Relaxed structures from a DFT study of interstitial O near the interface of amorphous Al2O3 on amorphous In3GaZn2O8

They can include metastable forms and reference structures, such as a clean host or a free molecule. Learned potentials proposed many of the starting structures, and made any amorphous part.

A periodic cell (Al52Ga10In30O159Zn20), relaxed in r2SCAN:
271
Lattice="11 0 0 0 11 0 0 0 26.1985" pbc="T T T"
O 7.55 9.491 0.237
O 0.336 10.079 0.207
In 8.241 3.533 0.406
In 2.564 3.758 0.647
O 5.55 7.185 0.632
Zn 3.6 0.346 0.771
Zn 6.943 0.25 0.811
O 9.232 5.194 1.018
O 5.98 3.198 1.146
Ga 5.739 5.292 1.051
In 3.469 7.467 1.107
In 9.398 9.109 1.084
O 1.312 7.742 1.156
O 3.862 5.231 1.419
In 0.099 6.032 1.424
Zn 0.05 2.43 1.628
O 9.182 2.249 1.714
O 3.273 9.683 1.741
O 3.293 2.04 1.912
Zn 1.337 9.72 1.966
O 1.041 3.993 2.264
O 5.857 0.119 2.426
O 9.454 7.5 2.417
O 0.865 0.801 2.565
O 8.861 10.519 2.581
Zn 8.468 5.733 2.731
In 5.342 2.127 2.791
O 6.533 5.644 2.758
O 3.926 7.272 3.17
Zn 4.132 5.194 3.425
Ga 10.334 0.096 3.515
Ga 2.345 1.545 3.478
Zn 8.872 2.726 3.546
O 0.573 6.519 3.624
O 0.256 9.447 3.65
In 4.279 9.454 3.581
O 7.163 1.967 3.949
O 9.446 4.503 4.023
Ga 10.197 7.742 4.136
O 4.719 3.527 4.198
O 6.155 8.926 4.205
In 7.269 10.702 4.16
O 3.545 0.367 4.281
In 0.653 4.441 4.319
Zn 2.312 7.127 4.31
O 10.038 1.496 4.619
In 6.428 6.892 4.585
O 2.664 5.29 4.826
O 1.769 2.581 4.889
O 8.547 7.134 5.022
O 2.946 8.719 5.246
Zn 1.182 9.497 5.406
In 6.311 2.879 5.637
O 8.835 10.157 5.6
O 6.859 4.996 5.683
O 10.846 8.104 5.92
O 6.343 0.486 5.995
Zn 4.315 0.493 6.053
In 8.966 4.98 6.077
In 3.133 3.901 6.212
O 0.122 4.855 6.309
O 5.164 6.934 6.279
In 9.166 1.037 6.497
Zn 1.174 1.6 6.535
O 4.503 2.373 6.604
O 8.126 2.947 6.757
In 8.875 8.404 6.877
O 1.146 10.666 6.894
Zn 0.388 6.572 7.084
In 3.889 8.245 7.15
Zn 5.877 5.483 7.325
O 10.605 2.042 7.503
O 4.303 10.291 7.614
O 9.363 6.418 7.668
O 2.12 2.845 7.752
O 1.78 7.76 7.895
O 7.171 8.73 8.033
In 6.443 10.75 8.012
O 4.174 4.718 8.063
Ga 0.914 9.469 8.247
O 8.372 0.549 8.41
In 4.002 2.532 8.694
O 10.168 9.147 8.843
O 5.956 1.714 8.907
In 7.793 2.772 8.867
O 6.833 4.818 8.918
In 0.367 3.029 9.115
Zn 8.635 5.604 9.272
O 4.381 8.023 9.264
O 9.438 3.858 9.747
Zn 2.252 7.495 9.844
O 1.806 9.643 9.864
In 3.945 10.102 9.861
O 3.247 1.066 9.976
In 4.806 5.208 10.038
In 6.567 8.174 9.981
In 9.259 0.069 10.22
O 6.067 10.23 10.203
O 10.851 1.34 10.379
O 1.782 3.77 10.424
O 8.5 7.192 10.445
Ga 10.146 8.064 10.412
Zn 1.496 0.444 10.664
O 4.609 3.249 10.704
O 0.514 6.908 10.675
Zn 5.949 1.619 10.906
O 7.951 1.679 10.895
O 3.181 6.293 11.057
O 6.013 6.452 11.172
Ga 2.98 2.787 11.556
O 9.825 9.52 11.589
In 9.227 2.948 11.903
In 1.39 5.318 11.912
O 3.733 9.525 11.99
Zn 7.89 6.354 12.168
O 2.098 1.328 12.304
In 4.472 7.453 12.282
O 10.798 4.032 12.537
O 6.249 8.565 12.597
O 5.315 1.226 12.672
O 7.986 4.529 12.698
Zn 5.516 10.342 12.741
O 2.889 4.095 12.852
O 10.009 1.364 13.292
Ga 9.908 8.974 13.393
O 8.702 7.549 13.521
Ga 0.829 1.477 13.584
In 2.445 9.455 13.609
O 0.62 8.371 13.741
O 3.386 7.529 13.986
O 0.914 5.663 14.1
Ga 5.905 2.027 14.188
O 5.668 3.863 14.263
Al 10.92 4.252 14.275
Al 7.511 4.193 14.362
Zn 3.83 4.439 14.381
O 7.716 2.393 14.486
In 7.07 8.462 14.525
O 1.319 10.964 14.52
O 6.344 10.424 14.632
O 0.905 2.874 14.768
O 9.42 9.903 14.946
Al 0.747 7.115 14.997
In 9.179 1.055 15.232
O 9.45 4.495 15.283
O 7.232 5.662 15.393
O 3.101 9.42 15.684
Al 3.63 7.654 15.832
O 5.232 1.546 15.906
O 4.006 5.754 15.875
O 10.259 7.277 15.933
O 5.551 7.655 15.912
Al 8.839 6.197 16.087
Al 6.144 0.047 16.246
Al 1.843 10.554 16.184
O 3.002 3.518 16.285
O 1.939 6.938 16.253
Al 5.707 5.826 16.385
O 8.021 8.113 16.443
Al 1.237 2.644 16.533
Al 9.774 8.953 16.479
O 10.395 2.075 16.728
Al 2.367 5.211 16.671
O 7.808 0.401 16.765
O 2.088 1.136 16.867
Al 4.532 2.851 16.932
O 0.414 9.731 16.94
O 0.663 4.359 17.002
Al 9.754 3.699 17.227
O 5.696 4.171 17.227
O 5.543 9.825 17.359
Al 6.512 8.215 17.454
O 8.857 5.268 17.638
O 8.023 2.939 17.756
O 3.85 7.782 17.869
O 6.538 6.389 17.977
Al 7.228 4.487 18.113
O 9.191 9.066 18.215
Al 7.897 1.28 18.289
O 2.695 10.312 18.277
O 4.223 2.04 18.449
O 2.542 5.333 18.432
Al 4.157 9.415 18.355
Al 0.999 9.698 18.63
Al 2.581 1.171 18.7
O 1.448 2.609 18.74
Al 2.687 6.994 18.928
Al 1.088 4.404 19.035
O 10.211 3.556 19.094
O 6.473 0.642 19.157
O 1.296 8.054 19.172
O 6.724 8.536 19.233
O 9.304 0.982 19.346
O 10.18 9.212 19.308
Al 10.882 1.92 19.448
O 0.052 5.797 19.436
O 0.78 0.248 19.526
Al 7.183 6.833 19.695
O 7.467 4.79 19.874
Al 9.412 5.078 19.863
Al 10.672 7.435 19.923
Al 5.081 1.595 19.97
O 8.917 6.878 20.01
O 4.521 9.418 20.158
Al 6.362 10.027 20.27
Al 9.436 10.526 20.294
O 3.327 0.967 20.428
O 3.398 6.837 20.537
O 1.821 4.343 20.874
O 5.905 6.436 20.89
O 5.903 2.882 20.971
O 7.95 10.235 21.059
O 0.422 1.953 21.215
Al 6.115 4.683 21.322
Al 4.802 7.816 21.294
Al 0.962 0.25 21.429
O 5.558 0.415 21.378
O 2.07 9.866 21.529
Al 3.783 10.553 21.475
O 9.805 4.69 21.577
Al 2.917 5.533 21.617
O 0.123 7.497 21.624
O 10.416 10.449 21.713
O 6.146 8.826 21.976
Al 1.345 3.134 22.063
O 4.334 4.617 22.2
Al 6.489 1.723 22.308
Al 1.69 8.193 22.389
Al 0.073 5.787 22.495
O 3.597 8.287 22.595
O 8.159 2.315 22.678
Al 7.529 9.607 22.661
O 7.16 4.88 22.831
O 1.846 6.328 22.779
Al 8.809 4.137 22.947
O 2.73 2.46 23.007
O 0.584 4.068 23.308
O 3.959 10.951 23.289
O 0.996 0.461 23.407
Al 10.442 10.039 23.418
Al 4.116 3.443 23.512
O 8.965 8.939 23.459
O 6.997 0.11 23.561
O 5.563 2.428 23.686
O 9.774 5.917 23.736
Al 2.626 0.898 23.873
O 0.731 8.846 23.857
O 4.963 6.434 24.111
Al 6.523 5.779 24.239
Al 4.106 7.908 24.221
Al 8.539 1.551 24.261
Al 5.384 10.811 24.347
Al 9.211 7.41 24.404
O 9.819 0.351 24.558
O 9.317 3.384 24.591
O 7.515 7.146 24.831
O 5.342 9.109 24.822
Al 0.051 3.859 24.956
O 3.983 3.405 25.299
Al 0.511 0.62 25.368
O 2.777 8.047 25.351
O 2.328 0.628 25.549
O 7.442 1.802 25.648
Al 5.661 2.595 25.59
O 6.577 4.632 25.587
Al 0.986 8.422 25.623
O 5.165 0.776 25.826
O 10.231 7.783 25.787
Al 6.513 8.231 25.831
O 0.434 2.344 25.86
O 1.001 4.964 25.958

A periodic cell (Al52Ga10In30O159Zn20), relaxed in r2SCAN:
271
Lattice="11 0 0 0 11 0 0 0 26.1985" pbc="T T T"
O 7.545 9.477 0.244
O 0.331 10.065 0.211
In 8.245 3.523 0.393
In 2.558 3.748 0.643
O 5.552 7.17 0.635
Zn 6.939 0.237 0.816
Zn 3.599 0.336 0.77
O 9.228 5.185 1.016
Ga 5.736 5.277 1.052
In 3.472 7.457 1.104
In 9.398 9.105 1.079
O 5.977 3.187 1.153
O 1.317 7.733 1.16
O 3.858 5.22 1.418
In 0.092 6.03 1.415
Zn 0.048 2.429 1.621
O 9.181 2.244 1.713
O 3.273 9.675 1.741
O 3.293 2.035 1.911
Zn 1.337 9.712 1.958
O 1.04 3.986 2.267
O 5.853 0.109 2.436
O 9.442 7.496 2.417
O 0.862 0.797 2.558
O 8.854 10.519 2.574
Zn 8.46 5.73 2.72
In 5.334 2.12 2.795
O 6.527 5.632 2.764
O 3.935 7.263 3.169
Zn 4.127 5.188 3.419
Ga 10.329 0.1 3.501
Ga 2.34 1.542 3.469
Zn 8.867 2.73 3.537
O 0.568 6.516 3.62
O 0.246 9.445 3.635
In 4.285 9.455 3.571
O 7.161 1.967 3.947
O 9.44 4.506 4.019
Ga 10.192 7.739 4.128
O 4.709 3.524 4.206
O 6.154 8.923 4.213
In 7.268 10.698 4.154
O 3.543 0.368 4.275
In 0.647 4.44 4.315
Zn 2.311 7.125 4.294
O 10.038 1.499 4.61
In 6.419 6.888 4.577
O 2.657 5.292 4.823
O 1.767 2.58 4.881
O 8.542 7.131 5.025
O 2.951 8.716 5.231
Zn 1.185 9.494 5.373
In 6.312 2.876 5.635
O 8.834 10.158 5.591
O 6.85 4.993 5.683
O 10.849 8.104 5.906
Zn 4.309 0.492 6.044
O 6.342 0.488 5.991
In 8.958 4.995 6.066
In 3.143 3.89 6.188
O 0.11 4.844 6.311
O 5.17 6.94 6.283
In 9.154 1.041 6.479
Zn 1.175 1.594 6.516
O 4.507 2.367 6.606
O 8.133 2.953 6.753
In 8.874 8.411 6.867
O 1.196 10.662 6.86
Zn 0.389 6.57 7.065
In 3.886 8.251 7.137
Zn 5.869 5.481 7.321
O 10.614 1.975 7.52
O 4.295 10.298 7.614
O 2.115 2.851 7.732
O 9.363 6.426 7.665
O 1.787 7.757 7.874
O 7.169 8.742 8.032
In 6.428 10.757 8.009
O 4.171 4.716 8.062
Ga 0.928 9.471 8.206
O 8.354 0.558 8.395
In 3.992 2.536 8.688
O 10.172 9.143 8.767
O 5.948 1.718 8.907
In 7.784 2.781 8.858
O 6.83 4.817 8.915
In 0.369 3.034 9.088
Zn 8.629 5.606 9.26
O 4.364 8.035 9.261
O 9.443 3.866 9.727
Zn 2.259 7.497 9.822
O 1.79 9.656 9.838
In 3.926 10.118 9.854
O 3.224 1.085 9.984
In 4.81 5.2 10.035
In 6.552 8.181 9.967
In 9.258 0.099 10.185
O 6.049 10.236 10.208
Ga 10.153 8.053 10.319
O 10.838 1.372 10.395
O 1.777 3.748 10.416
O 8.499 7.202 10.43
O 0.518 6.909 10.64
Zn 1.467 0.438 10.666
O 4.609 3.247 10.7
Zn 5.954 1.651 10.91
O 7.954 1.702 10.892
O 3.177 6.287 11.045
O 6.01 6.459 11.157
Ga 2.977 2.752 11.544
O 9.863 9.526 11.491
In 9.254 2.975 11.878
In 1.401 5.305 11.885
O 3.714 9.519 11.979
Zn 7.891 6.38 12.154
O 2.089 1.298 12.31
In 4.458 7.454 12.26
O 10.764 4.125 12.542
O 6.234 8.569 12.575
O 5.297 1.224 12.662
O 7.965 4.554 12.679
Zn 5.514 10.347 12.69
O 2.885 4.07 12.832
O 10.043 1.464 13.304
Ga 9.942 8.986 13.265
O 8.682 7.625 13.5
Ga 0.863 1.454 13.632
In 2.483 9.472 13.645
O 0.641 8.373 13.73
O 3.429 7.539 14
O 0.993 5.638 14.11
Ga 5.866 1.993 14.203
O 5.6 3.842 14.232
Al 7.394 4.194 14.296
Al 10.955 4.251 14.284
Zn 3.755 4.4 14.411
O 7.675 2.421 14.462
In 7.047 8.486 14.501
O 6.337 10.435 14.622
O 1.409 10.976 14.588
O 9.595 10.056 14.74
O 0.946 2.881 14.778
Al 0.781 7.094 14.968
In 9.168 1.146 15.216
O 9.554 4.496 15.364
O 7.271 5.613 15.399
O 3.156 9.401 15.711
O 10.233 7.313 15.842
Al 3.662 7.636 15.839
O 5.205 1.49 15.905
O 4.033 5.767 15.897
O 5.659 7.627 15.922
Al 8.907 6.082 16.155
Al 9.993 9.069 16.163
Al 6.161 0.009 16.266
O 3.022 3.533 16.276
O 1.95 6.946 16.257
Al 1.943 10.559 16.278
Al 5.736 5.743 16.398
O 8.215 8.892 16.448
Al 1.246 2.654 16.553
O 7.817 0.45 16.743
O 10.415 2.067 16.73
Al 2.38 5.216 16.701
O 2.13 1.174 16.887
Al 4.516 2.791 16.94
O 0.412 9.766 16.928
O 0.698 4.357 17.048
O 8.063 7.574 17.085
O 5.728 4.068 17.173
Al 9.751 3.651 17.286
O 5.533 9.8 17.39
Al 6.351 8.105 17.578
O 8.835 5.192 17.709
O 8.032 2.89 17.818
O 3.939 7.772 17.881
O 6.373 6.25 18.087
Al 7.193 4.413 18.173
O 2.634 10.284 18.218
Al 7.91 1.233 18.323
Al 4.116 9.437 18.37
O 4.215 2.01 18.468
O 2.575 5.328 18.454
Al 2.548 1.151 18.739
Al 0.875 9.641 18.68
O 1.445 2.603 18.776
Al 2.747 6.984 18.95
O 10.212 3.523 19.128
Al 1.095 4.406 19.053
O 6.471 0.601 19.164
O 1.367 8.027 19.165
O 9.325 0.892 19.344
O 6.732 8.489 19.285
O 10.181 9.123 19.257
O 0.037 5.799 19.421
O 0.812 0.245 19.533
Al 10.874 1.887 19.486
Al 7.176 6.77 19.747
O 7.451 4.739 19.926
Al 9.417 5.062 19.876
Al 10.647 7.466 19.897
Al 5.077 1.558 19.983
O 8.897 6.832 20.047
O 4.508 9.402 20.16
Al 9.47 10.368 20.247
Al 6.361 10 20.298
O 3.335 0.923 20.435
O 3.441 6.806 20.558
O 1.82 4.341 20.888
O 5.887 2.851 20.985
O 5.923 6.412 20.967
O 7.963 10.194 21.052
O 0.421 1.933 21.243
Al 4.816 7.793 21.327
Al 0.94 0.226 21.442
O 5.563 0.387 21.393
Al 6.112 4.649 21.354
O 2.056 9.852 21.547
Al 3.774 10.513 21.497
O 9.816 4.662 21.588
Al 2.925 5.519 21.639
O 0.127 7.468 21.613
O 10.397 10.438 21.725
O 6.136 8.83 21.999
Al 1.346 3.122 22.07
O 4.332 4.589 22.224
Al 6.491 1.7 22.312
Al 1.674 8.177 22.386
Al 0.076 5.779 22.488
O 3.594 8.293 22.597
O 8.156 2.296 22.683
Al 7.545 9.595 22.658
O 1.855 6.323 22.791
Al 8.812 4.109 22.95
O 7.162 4.846 22.857
O 2.727 2.428 23.009
O 0.602 4.061 23.317
O 3.959 10.933 23.304
O 0.984 0.435 23.431
Al 10.438 10.026 23.423
Al 4.112 3.405 23.519
O 8.965 8.92 23.474
O 7.014 0.097 23.572
O 5.561 2.394 23.696
O 9.788 5.901 23.745
Al 2.618 0.871 23.88
O 0.72 8.822 23.862
O 4.97 6.44 24.106
Al 6.522 5.766 24.244
Al 4.105 7.909 24.223
Al 8.523 1.515 24.26
Al 9.217 7.39 24.411
Al 5.392 10.802 24.352
O 9.809 0.332 24.575
O 9.32 3.368 24.595
O 7.522 7.125 24.843
O 5.343 9.102 24.833
Al 0.05 3.855 24.954
O 3.982 3.385 25.304
Al 0.504 0.61 25.369
O 2.778 8.042 25.355
O 2.323 0.616 25.559
Al 5.661 2.58 25.599
O 6.569 4.618 25.593
Al 0.985 8.408 25.623
O 7.439 1.789 25.655
O 5.169 0.76 25.838
O 10.234 7.761 25.801
Al 6.514 8.215 25.831
O 0.439 2.338 25.86
O 0.999 4.957 25.962

A periodic cell (Al52Ga10In30O159Zn20, charge -1, net moment 1 μB), relaxed in r2SCAN:
271
Lattice="11 0 0 0 11 0 0 0 26.1985" pbc="T T T"
O 7.566 9.459 0.245
O 0.373 10.07 0.203
In 8.296 3.518 0.347
In 2.572 3.746 0.616
O 5.583 7.144 0.622
Zn 6.953 0.222 0.821
Zn 3.622 0.341 0.783
Ga 5.758 5.249 1.042
O 9.249 5.192 1.002
O 5.986 3.191 1.137
In 3.509 7.451 1.109
In 9.421 9.107 1.089
O 1.356 7.732 1.169
O 3.874 5.213 1.409
In 0.114 6.035 1.406
Zn 0.064 2.445 1.606
O 9.196 2.26 1.712
O 3.294 9.673 1.745
O 3.302 2.042 1.914
Zn 1.357 9.713 1.968
O 1.052 4.005 2.255
O 5.858 0.119 2.429
O 9.444 7.502 2.43
O 0.87 0.813 2.552
O 8.863 10.524 2.572
Zn 8.478 5.72 2.711
In 5.355 2.13 2.785
O 6.546 5.622 2.751
O 3.944 7.258 3.176
Zn 4.129 5.176 3.414
Ga 10.344 0.111 3.49
Ga 2.346 1.555 3.478
Zn 8.866 2.726 3.541
O 0.564 6.527 3.625
In 4.276 9.447 3.598
O 0.256 9.457 3.646
O 7.164 1.964 3.956
O 9.444 4.503 4.019
Ga 10.184 7.744 4.15
O 4.718 3.517 4.192
O 6.163 8.92 4.186
In 7.269 10.704 4.169
O 3.512 0.349 4.285
In 0.647 4.445 4.309
Zn 2.308 7.124 4.295
O 10.027 1.486 4.617
In 6.431 6.882 4.564
O 2.663 5.288 4.81
O 1.757 2.585 4.891
O 8.539 7.136 5.042
O 2.933 8.702 5.251
Zn 1.178 9.503 5.409
In 6.291 2.864 5.649
O 8.799 10.155 5.633
O 6.849 4.987 5.67
O 10.829 8.122 5.929
O 6.307 0.487 5.984
Zn 4.28 0.488 6.058
In 8.956 4.977 6.077
In 3.116 3.92 6.22
O 0.114 4.873 6.294
O 5.191 6.953 6.273
In 9.175 1.041 6.506
Zn 1.167 1.621 6.558
O 4.464 2.37 6.595
O 8.115 2.948 6.751
In 8.846 8.405 6.914
O 1.109 10.678 6.897
Zn 0.368 6.583 7.08
In 3.886 8.216 7.162
Zn 5.889 5.495 7.318
O 10.59 2.095 7.498
O 4.29 10.256 7.585
O 9.351 6.414 7.677
O 2.098 2.885 7.763
O 1.767 7.756 7.905
O 4.169 4.747 8.03
In 6.425 10.755 8.002
O 7.178 8.751 8.13
Ga 0.891 9.472 8.248
O 8.361 0.557 8.404
In 3.983 2.548 8.696
O 10.149 9.139 8.849
O 5.953 1.76 8.855
In 7.791 2.797 8.87
O 6.822 4.832 8.913
In 0.356 3.064 9.136
Zn 8.605 5.634 9.293
O 4.406 8.013 9.285
O 9.424 3.885 9.765
In 3.896 10.064 9.834
O 3.229 1.014 9.865
Zn 2.188 7.483 9.86
O 1.761 9.623 9.873
In 4.78 5.24 10.017
In 6.556 8.247 10.12
In 9.264 0.094 10.212
O 5.995 10.339 10.176
O 10.87 1.336 10.332
O 1.75 3.854 10.437
Ga 10.113 8.094 10.446
O 8.48 7.209 10.478
Zn 1.524 0.476 10.652
O 4.543 3.279 10.681
O 0.469 6.937 10.749
Zn 5.933 1.489 10.825
O 7.943 1.69 10.874
O 3.136 6.293 11.033
O 6.001 6.404 11.217
Ga 2.942 2.91 11.594
O 9.81 9.562 11.6
In 9.212 2.94 11.922
In 1.303 5.362 11.997
O 3.611 9.494 12.002
Zn 7.881 6.361 12.205
O 2.123 1.397 12.266
In 4.435 7.435 12.267
O 6.18 8.65 12.413
O 5.2 1.292 12.579
O 10.903 3.84 12.555
Zn 5.317 10.388 12.725
O 8.146 4.588 12.776
O 2.85 4.193 12.918
O 10.033 1.315 13.236
Ga 9.8 9.071 13.426
O 8.571 7.684 13.506
Ga 0.859 1.44 13.56
In 2.297 9.271 13.598
O 3.237 7.331 13.901
O 0.431 8.332 13.892
Ga 5.798 2.221 14.009
O 0.569 5.664 14.144
O 5.742 4.05 14.196
O 7.618 2.345 14.275
Al 10.874 4.09 14.311
Zn 3.923 4.686 14.31
Al 7.67 4.197 14.446
In 6.896 8.422 14.477
O 6.104 10.344 14.544
O 1.325 10.901 14.471
O 0.928 2.766 14.815
O 9.326 10.043 14.946
In 9.177 1.227 15.164
Al 0.479 7.056 15.158
O 9.392 3.928 15.285
O 7.376 5.666 15.485
O 5.438 7.518 15.587
O 3.056 9.309 15.625
O 5.054 1.663 15.684
Al 3.58 7.546 15.771
Al 5.843 0.145 16.034
O 3.979 5.688 15.969
O 1.859 6.842 16.208
O 10.071 7.361 16.198
Al 1.829 10.476 16.157
O 2.949 3.473 16.35
Al 5.748 5.89 16.395
O 7.495 0.683 16.544
O 7.918 8.262 16.519
Al 9.681 9.184 16.497
Al 1.28 2.559 16.587
Al 8.497 6.508 16.627
Al 2.319 5.14 16.681
O 2.14 1.038 16.84
O 10.42 1.908 16.823
Al 4.505 2.874 16.909
O 0.372 9.727 16.933
O 0.622 4.283 16.981
Al 9.786 3.596 17.189
O 5.723 4.144 17.207
O 5.529 9.942 17.307
O 8.949 5.138 17.697
Al 7.127 9.249 17.718
O 8.611 10.278 17.713
O 8.075 2.816 17.806
O 3.878 7.69 17.809
O 6.793 6.289 17.893
Al 7.261 4.367 18.115
Al 8.04 1.1 18.281
Al 4.193 9.31 18.315
O 2.711 10.192 18.251
O 4.31 1.911 18.364
O 2.522 5.276 18.433
Al 0.929 9.612 18.648
Al 2.611 1.053 18.666
O 1.503 2.543 18.697
Al 2.723 6.934 18.904
Al 1.081 4.345 19.048
O 10.288 3.502 19.12
O 6.575 0.505 19.197
O 1.361 7.987 19.162
O 6.874 8.605 19.295
O 10.222 9.119 19.306
O 0.86 0.209 19.509
O 9.356 0.979 19.509
Al 10.928 1.858 19.453
O 0.082 5.765 19.475
Al 7.201 6.819 19.588
Al 9.439 5.031 19.817
Al 5.145 1.511 19.906
O 7.483 4.698 19.878
O 8.922 6.829 19.906
Al 10.687 7.444 19.893
O 4.589 9.35 20.15
Al 9.499 10.39 20.273
O 3.413 0.89 20.375
Al 6.411 10.007 20.422
O 3.454 6.783 20.513
O 5.955 6.431 20.817
O 5.904 2.838 20.925
O 1.873 4.28 20.858
O 8.024 10.196 21.145
O 0.504 1.9 21.217
Al 6.164 4.66 21.261
Al 4.832 7.773 21.289
Al 0.985 0.194 21.4
O 5.598 0.382 21.415
O 2.107 9.833 21.542
Al 3.809 10.499 21.465
O 9.795 4.676 21.575
Al 2.949 5.488 21.584
O 0.128 7.461 21.62
O 10.461 10.409 21.733
O 6.181 8.801 22.015
Al 1.401 3.089 22.057
O 4.38 4.593 22.179
Al 6.493 1.735 22.263
Al 1.701 8.144 22.372
Al 0.09 5.757 22.462
O 3.626 8.246 22.582
O 8.163 2.253 22.673
O 1.879 6.287 22.74
Al 7.596 9.547 22.716
O 7.184 4.838 22.802
Al 8.809 4.034 22.904
O 2.782 2.41 22.997
O 0.626 4.031 23.28
O 3.988 10.904 23.296
Al 10.502 10.013 23.428
O 1.021 0.415 23.451
Al 4.152 3.418 23.491
O 9.03 8.895 23.508
O 7.066 0.052 23.632
O 5.594 2.392 23.674
O 9.887 5.897 23.784
Al 2.658 0.859 23.879
O 0.773 8.795 23.866
O 5.019 6.419 24.088
Al 8.475 1.404 24.237
Al 6.569 5.742 24.216
Al 4.14 7.88 24.209
Al 9.279 7.368 24.435
Al 5.415 10.779 24.355
O 9.834 0.314 24.571
O 9.326 3.38 24.564
O 7.566 7.103 24.83
O 5.375 9.076 24.826
Al 0.051 3.885 24.916
O 4.015 3.398 25.279
Al 0.532 0.626 25.358
O 2.821 8.018 25.355
O 2.356 0.65 25.566
Al 5.686 2.581 25.584
O 6.603 4.592 25.563
Al 1.029 8.404 25.63
O 7.457 1.774 25.658
O 5.184 0.757 25.825
O 0.444 2.359 25.842
O 10.275 7.756 25.834
Al 6.549 8.188 25.823
O 1.021 4.964 25.941
